compound	system	functional	effective volume of one added manganese atom [Å³]	change in total magnetic moment of the cell on adding one Mn atom [μ_B]
andalusite-type Al2GeO5	manganese interstitial	DFT (r2SCAN)	-4.3	5